When Si2Cl6 adsorbed at the bare (001) face of monoclinic HfO2 (molecular adsorbate, areal density 0.95 nm⁻²) is calculated with ωB97M-V//r2SCAN+rVV10 (remark: not checked against measurements; the surface is metastable, as it has a lower form; at best metastable, as a reacted form is lower in r2SCAN+rVV10), the adsorption energy, defined as E(adsorbate/surface) − E(surface) − E(free adsorbate) is -3.33 eV.

We ran DFT-r2SCAN on a pair made of a H interstitial defect and Re at the Mo position (H_i–Re_Mo) in 2H-MoS2 (space group P6_3/mmc) (2H polytype, at the measured lattice, charge 0, Cs symmetry, local vibrational mode: the highest of 3, mainly a stretch of S-H) and found that its proportion of the vibrational mode's kinetic energy localised on the hydrogen of the defect is 0.97, its fraction of the mode's kinetic energy on one S atom 1.39 Å from the defect H atom is 0.03 and its angle between the c axis and the displacement of the defect H atom is 54 deg.

When interstitial H near the Si3N4/Si(111) interface (0.3 Å into Si from interface 1, 1 N bond(s) at q = +1, 1 Si bond(s) at q = -1) is calculated with HISS (remark: one site in one model; one charge is only metastable; its depth differs with its charge; the same calculation in HSE06 missed its lab check), the energy of the +1/0 charge transition level above the valence-band maximum of silicon is 1.78 eV and the energy of the +1/-1 charge transition level above the valence-band maximum of silicon is 1.72 eV.

When a C atom (bonded to 3 H and Al; one of 2 alike) of intact adsorbed AlMe2(OiPr) on F-terminated Si(100)-(2×1) (one F per dimer atom) (at a coverage of 0.85/nm²) is calculated with r2SCAN ΔSCF on r2SCAN+rVV10 geometries (remark: not checked against measurements; at best metastable, as a reacted form is lower), the C 1s binding energy shift relative to C bonded to 3 H and Al in gas-phase AlMe2(OiPr) is 0.09 eV, the initial-state part of the C 1s shift (relative to C bonded to 3 H and Al in gaseous AlMe2(OiPr)) is 1.24 eV and the final-state C 1s core-level shift contribution relative to the C bonded to 3 H and Al in free AlMe2(OiPr) molecules is -1.15 eV.

When Ga on Sn's site next to Sb on Sn's site in rutile SnO2 (space group P42/mnm) (charge +1, spin 1/2, about Cs symmetry, nucleus: Sb with 6 O at 1.97 to 2.01 Å, part of the defect, 4.88 Å from the atom with the most spin) is calculated with DD-PBE0 on HSE06 geometries, the ¹²¹Sb quadrupolar coupling constant CQ is 73.7 MHz and the atomic spin population (Voronoi partitioning) is 0.000 electrons.

We ran PBEsol on HSE06 geometries on a pair made of a N monovacancy and Zr at the Al position (VN–ZrAl) in w-AlN (charge 0, spin 1, about Cs symmetry, nucleus: Zr with 4 N at 2.10 to 2.86 Å, part of the defect and with the most spin) (remark: not checked against measurements) and found that its CQ(⁹¹Zr) is 18.6 MHz.

We ran ωB97M-V//ωB97X-D3(BJ) on the gas-phase dissociative ionization e⁻ + Ge(NMe2)2 → Ge(NMe2) + NMe2⁺ (rearranged) + 2 e⁻ (remark: not checked against measurements) and found that its 0 K thermochemical threshold energy is 8.63 eV.

We ran DLPNO-CCSD(T)/CBS//B3LYP-D4 plus ωB97M-V/SMD solvation on the aqueous cleavage of the Si-H bond of Si(SiH3)3-H (a cluster model of silicon) by HF (no further explicit waters, etchant at 1 mol/L, direct path with no adduct) (remark: this method missed its lab check) and found that its ΔG of the reactant complex vs. separated reactants (25 °C) is 17.2 kJ mol⁻¹, its activation free energy ΔG‡ for Si–H scission with Si–F bond formation and H transfer at 25 °C (referenced to infinitely separated reactants) is 190.5 kJ mol⁻¹ and its free energy of the product complex with respect to the isolated reactants at 25 °C is -51.6 kJ mol⁻¹.

We ran r2SCAN ΔSCF on r2SCAN+rVV10 geometries on an F atom (bonded to 2 Zn of the surface) of reacted XeF2 (split into FXe (on O) and F (on Zn)) on wurtzite ZnO(10-10) bearing 11.9 F per nm² after fluorination (at a coverage of 0.75/nm²) (remark: not checked against measurements; the surface is metastable, as it has a lower form; other products may be lower) and found that its F 1s core-level shift (CLS) from the line of F bound to Xe in gas-phase XeF2 is -0.59 eV, its initial-state term of ΔEB(F 1s) relative to F attached to Xe in XeF2 gas is 0.83 eV and its final-state effect on the F 1s core-electron binding energy shift from F bonded to Xe in gaseous XeF2 is -1.42 eV.

When dissociation of adsorbed NiHCl into NiCl* and H* on Al-terminated NiAl(100) is calculated with harmonic transition-state theory on RPBE//rev-vdW-DF2, the log10 k_fwd (s⁻¹) at 200 °C is 7.4, the log10 k_fwd (s⁻¹) at 300 °C is 8.5, the log10 k_fwd (s⁻¹) at 400 °C is 9.2 and the log10 of the backward rate constant in site⁻¹ s⁻¹ at 300 °C and unit coverages is 9.2.

We ran r2SCAN+rVV10//rev-vdW-DF2 on SiH3CH3* on Si-terminated TaSi2(10-12) precovered by N(CH3)2* at 3.9 nm⁻² (supercell area of 1.53 nm²) (remark: the same calculation in rev-vdW-DF2 missed its lab check on clean surfaces; an adsorbed state may be short-lived) and found that its energy of adsorption (negative = exothermic) is -0.28 eV.

When one triplet O2 molecule in Si44O66 model of amorphous SiOₓ with x = 1.5 is calculated with transition-state theory on r2SCAN+rVV10 (remark: not checked against measurements; the glass is a bond-switching model; the search can miss sites where the gas takes an electron or reacts; uncertain by an order of magnitude or more; a real film may be far more permeable), the base-10 logarithm of the dilute-gas permeability P in mol/(m s Pa) at 25 °C, median across 5 cells is -26.0, the base-10 logarithm of the dilute-gas permeability P in mol/(m s Pa) at 200 °C, median across 5 cells is -22.0, the base-10 logarithm of the dilute-gas permeability P in mol/(m s Pa) at 400 °C, median across 5 cells is -19.9 and the base-10 logarithm of the dilute-gas permeability P in mol/(m s Pa) at 900 °C, median across 5 cells is -17.7.

When the Si-H cleavage reaction between the F⁻ anion and silicon in aqueous media (cluster model: Si(SiH3)3-H) (no further explicit waters, etchant at 1 mol/L, associative path) is calculated with ωB97M-V/SMD//B3LYP-D4 (remark: this method missed its lab check; with so few waters the separated reactants lie too high, so the etchant seems too reactive), the ΔG of the reactant complex vs. separated reactants (25 °C) is -3.4 kJ mol⁻¹, the Gibbs free energy change for forming the intermediate adduct from the separated reactants at 25 °C is -25.5 kJ mol⁻¹ and the free energy of the product complex with respect to the isolated reactants at 25 °C is 71.1 kJ mol⁻¹.

We ran rev-vdW-DF2 on the reaction HfF4(g) + 8 SiH3Cl(g) → HfSi2(s) + 4 SiCl2(g) + 2 SiF2(g) + 12 H2(g) (remark: this method missed its lab check, putting depositions too far uphill) and found that its reaction energy without zero-point or thermal corrections is 7.33 eV, its ΔG at 200 °C with each gas at 1 bar is 1.53 eV, its ΔG at 300 °C with each gas at 1 bar is 0.46 eV and its ΔG at 400 °C with each gas at 1 bar is -0.63 eV.

When the etch step CCl4(g) → CCl3 (on 2 Ga) + Cl (on 1 Ga), where the CCl3 is held only through its Cl, with no bond from its C to the surface (CCl4 breaking its C-Cl bond) on bare GaN(10-10) (0.99 nm² cell) is calculated with HSE06-D3(BJ)//r2SCAN+rVV10 (remark: not checked against measurements), the reactant adsorption energy (negative if bound) is -0.86 eV.

We ran HISS on Zn at the Ge position (ZnGe) in rutile GeO2 (space group P4_2/mnm) (M_tot = 1 μ_B at q = -1, M_tot = 0 μ_B at q = -2) (remark: such values missed their lab check) and found that its emission bandwidth at 0 K for electron capture by a center of charge -1 is 0.60 eV.

When wurtzite ZnO with Ca on 50% of the cation sites (stress-free, one quasi-random Zn24Ca24O48 cell) is calculated with DFT-HSE06 (remark: not checked against measurements), the static dielectric tensor component ε11 = ε22 at constant strain (3 ∥ c) is 8.44 and the ε∥(0) for E ∥ c at fixed strain is 12.96.

We ran rev-vdW-DF2 on 2% biaxially tensile-strained free-standing ML 2H-WSe2 containing one P_Se defect (remark: a lower bound, as the guest's own compounds aren't counted; not checked against measurements) and found that its formation energy in the neutral charge state in the W-rich limit, with P referenced to black P is 0.62 eV and its formation energy in the neutral charge state in the Se-rich limit, with P referenced to black P is 1.34 eV.

When Si–O bond cleavage in Si(OH)3-OAl(OH)2(H2O) (aluminum silicate cluster model) by H3PO4 in aqueous solution (extra explicit waters: 3, etchant: 1 M, mechanism: associative) is calculated with PBE0-D3(BJ)/SMD//B3LYP-D4 (remark: this method missed its lab check; the change with temperature is unreliable; the metal has fewer neighbors than in many solids, so may react far more easily than its film; the metal may hold too few waters; forms with a further bridge, which can be much lower, were left out), the lg(k/s⁻¹) per bond from Eyring theory at 160 °C and c(etchant) = 1 mol/L is 4.1.

When the association complex formed by Ir(CH2CHCH2)(CO)3 and Zn(C2H5)2 in the gas phase before they exchange ligands to yield Ir(C2H5)(CO)3 and Zn(CH2CHCH2)(C2H5) (spin multiplicity 1) is calculated with ωB97X-D3(BJ), the Zn–C separation for the bond created by the reaction is 3.02 Å and the Mayer bond order of the Zn–C bond formed in the reaction is 0.04.

When a pair made of Zn at the In position and Ge at the In position (ZnIn–GeIn) in bixbyite In2O3 (space group Ia-3) (+1 charge state, spin-1/2, at In sites with 6 and 6 O neighbors at average distances of 2.18 and 2.19 Å respectively, near-C1 symmetry) is calculated with r2SCAN on HSE06 geometries (remark: a lower, rearranged state exists), the spin population summed over all Ge atoms is 0.00 electrons, the spin population summed over all In atoms is -0.02 electrons, the spin population summed over all O atoms is 0.99 electrons and the spin population summed over all Zn atoms is 0.03 electrons.

We ran PW6B95-D3(BJ)//ωB97X-D3(BJ) on the gas-phase reaction Mo(MeCp)(CO)(NO) + Si(OH)(CH3)(OSiH3)2 → MoH(OSi(CH3)(OSiH3)2)(MeCp)(CO)(NO) (second reactant: a molecular model of a silanol beside a methyl; surface modeled: a low-k organosilicate) (remark: not checked against measurements; the path may end in a higher isomer of the product) and found that its enthalpy of reaction at 298 K is -125.6 kJ mol⁻¹.

When the recoil ejection of H from the surface of β-Si3N4(0001) functionalized with 6.0 F/nm² and 6.0 NH/nm² (kick 50° from the outward normal at a random open azimuth to the H atom, which has 1 H-N bond to the surface and lies 0.45 Å below the highest atom, 1.50 nm² cell at 0 K) is calculated with r2SCAN+rVV10 on r2SCAN geometries (remark: not checked against measurements), the energy to remove a neutral H atom to infinity without relaxation is 5.05 eV.

We ran DFT-r2SCAN on In2O3 (Ia-3) with Mo on 1.56% of the In sites (4.8×10²⁰ cm⁻³) (periodic array of neutral dopants, site beside 6 O, at the undoped r2SCAN lattice, site symmetry -3, no spin-orbit coupling) (remark: not checked against measurements; another form is close in energy, and other methods may prefer it; dopant states pin the Fermi level, so the carrier count is an estimate) and found that its VBM shift upon doping, with host-core alignment is -0.018 eV, its VBM spectral weight is 95 %, its Mo-projected weight of the valence-band edge is 0.1 %, its exchange splitting of the valence band maximum (minority minus majority spin) is 0.005 eV, its CBM energy of the doped crystal relative to the pristine CBM, after alignment at the host cores is 0.023 eV and its retained spectral weight at the conduction band minimum (CBM) is 93 %.

When the band of the C-H stretch of CH bonded to two C and Hf (5 modes per cell) at the reacting site before the step O-Hf(C5H5)(OH)2* + H2O → O-Hf(OH)3* + CpH (earlier: HfCp(NMe2)3 binds at O-H and loses NMe2 as HNMe2, then H2O replaces the grafted group's NMe2 with OH, releasing HNMe2 (twice)) on (101)-oriented alpha-cristobalite SiO2 with 4.9 Q3 Si-OH surface sites per nm² (1.6 nm² surface cell) is calculated with rev-vdW-DF2 (remark: such values missed their lab check in r2SCAN+rVV10), the intensity-weighted ⟨ν̃_harm⟩ is 3133 cm-1.

When a single B adatom on monolayer 1T-ZrS2 is calculated with transition-state theory on HSE06//r2SCAN+rVV10 with r2SCAN+rVV10's prefactor (remark: the same calculation in r2SCAN+rVV10 missed its lab check on barriers; the program warned about an electronic state; may depend on the cell and k-mesh), the rate constant k_hop(25 °C) per path, easiest direction is 140000 s⁻¹, the rate constant k_hop(100 °C) per path, easiest direction is 5.3e+06 s⁻¹, the rate constant k_hop(250 °C) per path, easiest direction is 3.4e+08 s⁻¹ and the rate constant k_hop(400 °C) per path, easiest direction is 3.4e+09 s⁻¹.

When Fe_Ti–V_O at the 180° (100) DW in t-BaTiO3 (in-plane lattice (a, b) clamped to SrTiO3, charge +1, defect coordinates (0.5, 0.5, 0.5) and (0.5, 0, 0.5) referred to the non-polar parent unit cell, 1 defect / 65 Å² of wall) is calculated with r2SCAN+rVV10, the minimum Fe bond length at the lowest-energy domain-wall site is 1.88 Å, the Fe Bader charge at the energetically favoured wall site is 1.71 e, the magnetic moment of Fe (at its best place at the wall) is 3.92 μB, the shortest bond length of Fe in the energetically favoured domain is 1.88 Å, the net atomic charge of Fe from Bader analysis, preferred domain is 1.71 e and the magnetic moment of Fe (in its preferred domain) is 3.91 μB.

When 1.4×10²¹ cm⁻³ Si-doped GaAlAs2 (P-4m2 host, Al-site dopant fraction 12.5%) (neutral dopants arranged periodically in an ordered alloy, fixed undoped r2SCAN cell, without spin-orbit interaction) is calculated with LAK on r2SCAN geometries (remark: not checked against measurements), the EF − EC (rigid-band approximation, undoped host at the same electron concentration) is 0.498 eV and the DOS at the Fermi level in the rigid-band approximation (undoped host, same electron density) is 7.5e+21 per eV per cm³.

When the reaction Hf(CpH)(NH2)* → Hf(CpH)* + NH2* on Hf/N-terminated HfN(100) is calculated with r2SCAN+rVV10//rev-vdW-DF2 (remark: this method puts whole depositions too far uphill), the ΔE of reaction with adsorbates at infinite separation is 1.09 eV.

When cleavage through a sheet of Pt on Mo sites in the (100) plane of Mo (space group Im-3m) (2.52 Pt per nm² or 1 per 4 primitive cells of the plane, neutral cell, cut between atomic planes 1.58 Å apart) is calculated with PBEsol on rescaled r2SCAN geometries (remark: the same calculation in r2SCAN missed its lab check; may be of another magnetic state), the change in relaxed work of separation per Pt atom (bulk-to-surface segregation energy, negative if embrittling) is -2.19 eV and the relative change in relaxed work of separation with respect to the pure crystal is -12.7 %.

We ran DFT-r2SCAN on cleavage on the (0001) plane of Sc (space group P63/mmc) (cut between atomic planes 2.59 Å apart) (remark: not checked against measurements; a lower, probably false magnetic state was set aside) and found that its work of cleavage into two relaxed (1×1) surfaces is 2.77 J m⁻², its unrelaxed cleavage energy (total for both faces) is 2.79 J m⁻², its ideal cleavage strength (rigid separation) is 11.5 GPa, its opening δ at σ_max is 0.95 Å and its rigid W_sep per broken bond is 0.56 eV.

When a surface O atom (bonded to Ga, and to Si of the adsorbate; 0.3 Å below the adsorbate-free surface's top heavy atom; one of 2 alike) beside the adsorbed product of the step O-H* + O-SiH(NMe2)2* → (O)2SiH(NMe2)* + HNMe2 (earlier: SiH(NMe2)3 binds at O-H and loses NMe2 as HNMe2) on InGaZnO4 (amorphous, 6.9 surface OH per nm²) (at a coverage of 0.86/nm²) is calculated with r2SCAN on r2SCAN+rVV10 geometries (remark: one small patch, and a learned potential made the glass; the surface is metastable, as it has a lower form; the product may have lower forms), the Bader charge on O in the ground state is -1.48 e, the q_Bader(O) with the core hole (hole charge included) is -0.85 e and the range of initial-state O 1s core-level shifts among like atoms (max − min) is 0.15 eV.